First-principles data

[CCSD(T) with measured sublimation enthalpies] reaction 2 AlH3(N(CH3)3)(g) + 2 MoOCl4(g) → Mo(s) + MoO2Cl2(g) + 2 AlCl3(g) + 2 N(CH3)3(g) + 3 H2(g): heat of reaction at 298 K (ΔH) = -7.14 eV
[ωB97M(2) with measured sublimation enthalpies] reaction 1/2 [RhCl3]2(g) + 3/2 SiH4(g) → Rh(s) + 3/2 SiCl2(g) + 3 H2(g) (remark: the same calculation in ωB97M-V missed its lab check): heat of reaction at 298 K (ΔH) = -2.32 eV
[ωB97M(2) with measured sublimation enthalpies] reaction Ru(acac)3(g) + 2 AlH3(N(CH3)3)(g) → Ru(s) + 2 AlH2(acac)(g) + Hacac(g) + 2 N(CH3)3(g) + 1/2 H2(g), Hacac: acetylacetone (enol), acac: acetylacetonate (remark: the same calculation in ωB97M-V missed its lab check): heat of reaction at 298 K (ΔH) = -3.09 eV